Calculated properties

| Compound | Space group | System | Method | Remark | Result | expt. |
|---|---|---|---|---|---|---|
| AlPS₄ | P4̄2c | - | r²SCAN+rVV10 | no self-trapped carrier was found | EST (hole) 0.00 eV | - |
| Ir₂(SO₄)₃ | R3̄ | - | HSE06 | - | computed minimum direct energy gap 3.98 eV; computed Eg^SOC 3.84 eV; ρ 5.19 g/cm³; formation energy with respect to competing phases -80 meV atom⁻¹ | - |
| half-Heusler HfIrBi | F-43m | (100) surface | r2SCAN | - | surface formation energy 1.66 J/m² | - |
| Co13Ge3 | Pm-3m | - | r2SCAN | - | total magnetic moment per atom 1.36 μB/atom | - |
| Mg₂MoO₄ | P4₁22 | - | r²SCAN+U | - | formation energy -2.59 eV atom⁻¹ | - |
| PdGa2 | Im-3m | - | r2SCAN | - | modulus of elasticity in shear 41 GPa; Young's modulus (Y) 110 GPa | - |
| Co₃Ni₂Pd | C2/m | (101̄) surface plane | r2SCAN | - | electron work function 4.87 eV | - |
| Ra₂P | I4̄2d | (100) surface plane | r²SCAN+D4 | - | surface formation energy 0.43 J/m² | - |
| SrNi₇Al₈ | P4/mmm | - | r2SCAN | - | total magnetic moment per atom 0.00 μB/atom | - |
| ZnS | Pnnm | - | r²SCAN+rVV10 | - | ρ 4.01 g/cm³; cohesive energy of the solid 3.29 eV atom⁻¹ | ZnS (phase not stated): density 4.09 g/cm³ (Irtran 2), cohesive energy 3.16 eV per atom |
| LiMg₂Al₂NbSi₂O₁₂ | P2₁ | - | r2SCAN | - | total magnetic moment per atom 0.00 μB/atom | - |
| IrO₃ | Im3̄ | - | r2SCAN | - | maximum magnetic moment on an individual atom 0.56 Bohr magnetons; saturation magnetic polarisation Js 0.41 T; absolute value of the spin polarization at EF 4 %; energy change from FM to the most stable non-FM ordering 23 meV per magnetic atom | - |
| NaLi₅MgTe₄ | Cmcm | - | HSE06 | - | computed band gap 3.21 eV | - |
| CrVO4-type GaPO₄ | - | - | r2SCAN | - | total magnetic moment per atom 0.00 μB/atom | - |
| RbClO₄ | Pnma | - | r²SCAN+rVV10 | - | ρ 3.20 g/cm³; formation energy with respect to competing phases 15 meV atom⁻¹; cohesive energy of the solid 3.01 eV atom⁻¹ | density 3.01 g/cm³ |
| orthorhombic perovskite NdCuO₃ | - | - | r2SCAN | 4f moments left out | total magnetic moment per atom 0.00 μB/atom | - |
| BaCaZr₂O₆ | Pmn2₁ | O vacancy defect | r²SCAN, against HSE06's band edges | - | oxygen vacancy donor level below the conduction band minimum 0.78 eV; trap depth of the deepest defect level, relative to the nearest band edge 1.65 eV | - |
| PdPtHg₂Bi₂ | P1̄ | - | r²SCAN+rVV10 | - | ρ 13.62 g/cm³; formation energy with respect to competing phases 66 meV atom⁻¹; cohesive energy of the solid 3.02 eV atom⁻¹; density of states at the Fermi level 0.33 per eV per atom | - |
| Ba8As2Se5 | I4/mmm | - | r²SCAN+rVV10 | - | volume 39.0 Å³ per atom | - |
| Mo2Co2BeSi | Cmcm | - | r2SCAN | - | volume 11.6 Å³ per atom | - |
| Li₄Cu₂SbP | Pmn2₁ | - | DD-r²SCANH with spin-orbit coupling | - | computed band gap 1.14 eV | - |
| La8O8NS2F | P2/m | gap: HSE06 | the Bethe-Salpeter equation (on r²SCAN's bands) | - | BSE binding energy of the lowest singlet exciton 0.592 eV; total oscillator strength density of the lowest-lying bright exciton 0.12 per nm³; oscillator strength of the first bright exciton along its strongest polarization direction 0.4 per nm³; exciton singlet–triplet splitting 202.1 meV | - |
| SrSnTe2 | Pm | - | HSE06 | - | computed minimum direct energy gap 0.99 eV; computed Eg^SOC 0.77 eV | - |
| SrCa₃GeSi | R3̄m | - | HSE06 | - | volume 32.5 Å³ per atom | - |